Sr:Hf$_{0.5}$Zr$_{0.5}$O$_{2}$ in the antipolar Pbca phase, 6.25 cation% Sr, with compensating V_O on 3.12% of O sites, in-plane lattice fixed to the polar phase's (111) plane at +2% biaxial strain, most stable orientation of this phase, one Hf$_{15}$Zr$_{15}$Sr$_{2}$O$_{62}$ special quasirandom structure | LDA (remark: not checked against measurements) | energy relative to the polar Pca21 film -13.5 meV per formula unit
polar orthorhombic Hf$_{0.5}$Zr$_{0.5}$O$_{2}$ (space group 29) with a cation-site Sn fraction of 6.25%, in-plane lattice fixed to the polar phase's (001) plane at -2% biaxial strain, most stable orientation of this phase, one Hf$_{15}$Zr$_{15}$Sn$_{2}$O$_{64}$ special quasirandom structure | PBEsol (remark: not checked against measurements) | energy relative to the polar Pca21 film -21.2 meV per formula unit
Sr-doped polar orthorhombic Hf$_{0.5}$Zr$_{0.5}$O$_{2}$ (Pca2₁) with Sr on 3.12% of cation sites and charge-compensating vacancies on 1.56% of O sites, in-plane lattice fixed to the polar phase's (001) plane at +1% biaxial strain, most stable orientation of this phase, one Zr$_{16}$Hf$_{15}$SrO$_{63}$ special quasirandom structure | r2SCAN+rVV10 (remark: not checked against measurements) | energy relative to the polar Pca21 film -5.7 meV per formula unit
monoclinic (P21/c) Hf0.5Zr0.5O2 with Y on 6.25% of the cation sites and Ta on 6.25% of the cation sites, clamped to the polar phase's (001) plane at -2% biaxial strain, in its own lowest orientation, one quasi-random Hf14Zr14Y2Ta2O64 cell | r²SCAN (remark: not checked against measurements) | energy relative to the polar Pca21 film -39.1 meV per formula unit
polar orthorhombic (Pca21) ZrO2 with La on 6.25% of the cation sites and compensating vacancies on 1.56% of the O sites, clamped to the polar phase's (111) plane at -2% biaxial strain, in its own lowest orientation, one quasi-random Zr30La2O63 cell | r2SCAN+rVV10 (remark: not checked against measurements) | energy relative to the polar Pca21 film -0.7 meV per formula unit
antipolar orthorhombic (Pbca) HfO2 with Er on 6.25% of the cation sites and compensating vacancies on 1.56% of the O sites, clamped to the polar phase's (001) plane at 0% biaxial strain, in its own lowest orientation, one quasi-random Hf30Er2O63 cell | HSE06 on r2SCAN+rVV10 geometries (remark: not checked against measurements) | energy relative to the polar Pca21 film -10.9 meV per formula unit
AFE Pbca ZrO$_{2}$ containing substitutional N (3.12% of anion sites) and compensating O vacancies (1.56% of O sites), lattice-matched to the (001) plane of the polar phase at +2% biaxial strain, in its own lowest-energy orientation, Zr$_{32}$O$_{61}$N$_{2}$ supercell | PBEsol (remark: not checked against measurements) | energy relative to the polar Pca21 film -19.1 meV per formula unit
HfO$_{2}$ in the tetragonal P42/nmc structure with Y replacing 6.25% of the cations, charge-balanced by vacancies on 1.56% of the O sites, in-plane lattice fixed to the polar phase's (111) plane at +2% biaxial strain, most stable orientation of this phase, one Hf$_{30}$Y$_{2}$O$_{63}$ special quasirandom structure | r2SCAN+rVV10 (remark: this method missed its lab check; the tetragonal cell is distorted, and is tetragonal only on average) | energy relative to the polar Pca21 film 13.1 meV per formula unit
Er:ZrO$_{2}$ in the antipolar Pbca phase, 6.25 cation% Er, with compensating V_O on 1.56% of O sites, in-plane lattice fixed to the polar phase's (111) plane at 0% biaxial strain, most stable orientation of this phase, one Zr$_{30}$Er$_{2}$O$_{63}$ special quasirandom structure | r²SCAN (remark: not checked against measurements) | energy relative to the polar Pca21 film -5.6 meV per formula unit
tetragonal (P42/nmc) Hf0.5Zr0.5O2 with N on 3.12% of the anion sites and compensating vacancies on 1.56% of the O sites, clamped to the polar phase's (111) plane at 0% biaxial strain, in its own lowest orientation, one quasi-random Hf16Zr16O61N2 cell | r²SCAN (remark: the same calculation in r2SCAN+rVV10 missed its lab check; the tetragonal cell has distorted in this method) | energy relative to the polar Pca21 film 31.7 meV per formula unit
polar orthorhombic Hf$_{0.5}$Zr$_{0.5}$O$_{2}$ (space group 29) with a cation-site Ti fraction of 12.5%, in-plane lattice fixed to the polar phase's (111) plane at +2% biaxial strain, most stable orientation of this phase, one Hf$_{14}$Zr$_{14}$Ti$_{4}$O$_{64}$ special quasirandom structure | r2SCAN+rVV10 (remark: not checked against measurements) | energy relative to the polar Pca21 film 0.0 meV per formula unit
La-doped m-ZrO$_{2}$ (P21/c), 12.5 cat% La, with 3.12% compensating O vacancies, in-plane lattice fixed to the polar phase's (001) plane at +2% biaxial strain, most stable orientation of this phase, one Zr$_{28}$La$_{4}$O$_{62}$ special quasirandom structure | LDA (remark: not checked against measurements; the polar phase is strongly distorted) | energy relative to the polar Pca21 film -18.0 meV per formula unit
monoclinic P21/c phase of ZrO$_{2}$ with 3.12% uncompensated vacancies on the O sublattice, lattice-matched to the (001) plane of the polar phase at 0% biaxial strain, in its own lowest-energy orientation, Zr$_{32}$O$_{62}$ supercell | r2SCAN+rVV10 (remark: not checked against measurements) | energy relative to the polar Pca21 film -23.5 meV per formula unit
antipolar orthorhombic (Pbca) Hf0.5Zr0.5O2, clamped to the polar phase's (011) plane at +2% biaxial strain, in its own lowest orientation, one quasi-random Hf16Zr16O64 cell | PBEsol (remark: not checked against measurements) | energy relative to the polar Pca21 film -3.6 meV per formula unit
La-doped m-HfO$_{2}$ (P21/c), 6.25 cat% La, with 1.56% compensating O vacancies, in-plane lattice fixed to the polar phase's (111) plane at +2% biaxial strain, most stable orientation of this phase, one Hf$_{30}$La$_{2}$O$_{63}$ special quasirandom structure | LDA (remark: not checked against measurements) | energy relative to the polar Pca21 film -5.7 meV per formula unit
Ba-doped polar orthorhombic ZrO$_{2}$ (Pca2₁) with Ba on 6.25% of cation sites and charge-compensating vacancies on 3.12% of O sites, in-plane lattice fixed to the polar phase's (001) plane at -2% biaxial strain, most stable orientation of this phase, one Zr$_{30}$Ba$_{2}$O$_{62}$ special quasirandom structure | PBEsol (remark: not checked against measurements) | energy relative to the polar Pca21 film -21.4 meV per formula unit
monoclinic (P21/c) HfO2 with Ti on 12.5% of the cation sites, clamped to the polar phase's (001) plane at -2% biaxial strain, in its own lowest orientation, one quasi-random Hf28Ti4O64 cell | r2SCAN+rVV10 (remark: not checked against measurements) | energy relative to the polar Pca21 film -45.0 meV per formula unit
Ba-doped polar orthorhombic Hf$_{0.5}$Zr$_{0.5}$O$_{2}$ (Pca2₁) with Ba on 3.12% of cation sites and charge-compensating vacancies on 1.56% of O sites, in-plane lattice fixed to the polar phase's (111) plane at 0% biaxial strain, most stable orientation of this phase, one Zr$_{16}$Hf$_{15}$BaO$_{63}$ special quasirandom structure | r²SCAN (remark: not checked against measurements) | energy relative to the polar Pca21 film 0.0 meV per formula unit
Sc-doped polar orthorhombic Hf$_{0.5}$Zr$_{0.5}$O$_{2}$ (Pca2₁) with Sc on 12.5% of cation sites and charge-compensating vacancies on 3.12% of O sites, in-plane lattice fixed to the polar phase's (001) plane at +2% biaxial strain, most stable orientation of this phase, one Hf$_{14}$Zr$_{14}$Sc$_{4}$O$_{62}$ special quasirandom structure | LDA (remark: not checked against measurements) | energy relative to the polar Pca21 film -13.5 meV per formula unit
Ba:HfO$_{2}$ in the antipolar Pbca phase, 6.25 cation% Ba, with compensating V_O on 3.12% of O sites, in-plane lattice fixed to the polar phase's (001) plane at +2% biaxial strain, most stable orientation of this phase, one Hf$_{30}$Ba$_{2}$O$_{62}$ special quasirandom structure | HSE06 on r2SCAN+rVV10 geometries (remark: not checked against measurements) | energy relative to the polar Pca21 film -27.0 meV per formula unit
monoclinic (P21/c) Hf0.5Zr0.5O2 with Ca on 6.25% of the cation sites and compensating vacancies on 3.12% of the O sites, clamped to the polar phase's (111) plane at 0% biaxial strain, in its own lowest orientation, one quasi-random Hf15Zr15Ca2O62 cell | HSE06 on r2SCAN+rVV10 geometries (remark: not checked against measurements; the monoclinic phase is strongly distorted) | energy relative to the polar Pca21 film 25.9 meV per formula unit
Nd-doped polar orthorhombic HfO$_{2}$ (Pca2₁) with Nd on 6.25% of cation sites and charge-compensating vacancies on 1.56% of O sites, in-plane lattice fixed to the polar phase's (001) plane at -2% biaxial strain, most stable orientation of this phase, one Hf$_{30}$Nd$_{2}$O$_{63}$ special quasirandom structure | LDA (remark: not checked against measurements) | energy relative to the polar Pca21 film -24.1 meV per formula unit
monoclinic (P21/c) HfO2 with Y on 12.5% of the cation sites and compensating vacancies on 3.12% of the O sites, clamped to the polar phase's (001) plane at 0% biaxial strain, in its own lowest orientation, one quasi-random Hf28Y4O62 cell | r²SCAN (remark: not checked against measurements) | energy relative to the polar Pca21 film -25.5 meV per formula unit
monoclinic P21/c HfO$_{2}$ co-doped with Y (6.25%) and Nb (6.25%) on the cation sublattice, in-plane lattice fixed to the polar phase's (001) plane at -2% biaxial strain, most stable orientation of this phase, one Hf$_{28}$Y$_{2}$Nb$_{2}$O$_{64}$ special quasirandom structure | r2SCAN+rVV10 (remark: not checked against measurements) | energy relative to the polar Pca21 film -27.9 meV per formula unit